DFT results

According to r²SCAN+rVV10, the reaction F* + Hf(NMe2)4 → NMe2* + HfF(NMe2)3 (Hf(NMe2)4 = tetrakis(dimethylamido)hafnium) on a-HfO₂ (F coverage: 6.7 nm⁻²) (simulation cell cross-section 1.19 nm²) (remark: crowded by its periodic images; one patch of a glass that a learned potential made; the slab has a lower form) has a Bader charge on the reacting F atom in the transition state of -0.78 e and a Bader charge on the reacting N atom in the transition state of -1.27 e.